AlB2-type scandium diboride / r2SCAN meta-GGA / specific surface energy of the easiest face in its most favourable termination: 2.45 J m-2 / work function Φ for the most stable facet and termination: 3.74 eV
NdCo9Si4 (I4/mcm) / r2SCAN meta-GGA / shear modulus G: 79 GPa / modulus of elasticity in tension: 209 GPa